Simulation summary

We ran G0W0@r2SCAN (with r2SCAN's spin-orbit coupling added) on pyroxene-type BiGaO3 and found that its theoretical least direct gap by G0W0 with spin-orbit coupling is 3.44 eV and its theoretical excess of the least direct gap over the band gap by G0W0 with spin-orbit coupling is 0.11 eV.